Calculated properties

| Formula | Case | Functional | Remark | Defect level (+2/+1) above E_V of 4H-SiC [eV] |
|---|---|---|---|---|
| interstitial C near the interface of SiO2 on 4H-SiC(11-20) | 0.9 Å into the amorphous SiO2 from interface 1, bonded to 1 C + 1 O at charge +2, bonded to 1 O at charge -2 | HISS | one site in one model; a metastable level in HSE06; includes a wider rearrangement of the stack; the same calculation in HSE06 missed its lab check | 1.26 |